DFT results

Cs2KScI6 in Fm-3m / r²SCAN+rVV10 / mean effective mass m* of the heavier charge carrier: 2.54 m0 / ratio of the larger to the smaller of the average electron and hole effective masses: 1.68
CaIn₄I₄Br₂ in P4/mnc / r²SCAN+rVV10 / average volume per atom: 35 A^3/atom
MgTiO₂ in R3m, temperature: 300 / Boltzmann equation in r²SCAN / directionally averaged lattice contribution to the thermal conductivity at 300 K (DFT, r2SCAN): 44.2 W/m·K
Sc₃WC₄ in Immm / r²SCAN / average volume per atom: 12 A^3/atom